crystal, system, functional, remark, mean length of the stretching bonds [Å]
otherwise H-saturated Si(110) surface, "band of the symmetric Si-H stretch of SiH3 bonded to Ge (2 modes per cell) at the reacting site after the step Si2H6(g) → SiH3* + SiH3* (at two bonded surface atoms (bare Ge and bare Ge)), 1.3 nm² per periodic cell", rev-vdW-DF2, the product may have lower forms, 1.498
"α-Al₂O₃(0001) (hydroxylated, bridging OH: 15.3 nm⁻²)", "band of the O-C stretch of CH3 bonded to O (the lower in wavenumber of 2 such; 2 modes per cell) at the reacting site after the step O-H* + Hf(OMe)4 → O-Hf(OMe)3* + MeOH, 1.4 nm² per periodic cell", DFT (PBEsol), the product may have lower forms, 1.402